crystal & symmetry & case & functional & remark & electron band mass [m₀] \\
\hline
ordered Sn$_{0.25}$Si$_{0.75}$S$_2$ & #5 & shear strain of +5.4% between the [010] and [001] directions & PW91 & - & 0.63 \\
bulk Janus 3R-MoSSe & - & under uniaxial strain of +1% in the [11-20] direction & PBE+D3(BJ) & doubtful & 0.61 \\
Zn$_3$GaAlO$_6$ & #160 & under uniaxial strain of +1.5% in the [0001] direction & DFT-PBEsol & - & 0.22 \\
ordered Mg$_{0.5}$Zn$_{0.5}$Se & #8 & biaxial ε$_∥$ = +0.8%, (100) plane & DFT-PBEsol & - & 0.14 \\
K2SnAs2 & Ibam & - & SCAN & - & 0.18 \\
GaAlO3 & R32 & - & revPBE & - & 0.33 \\
Ga$_6$P$_2$AsSb$_3$ & #25 & - & RPBE & doubtful: the gap is so narrow that the bands may be inverted & 0.04 \\
Cd$_2$ZnS$_2$Se & #44 & - & DFT-PBEsol & - & 0.10 \\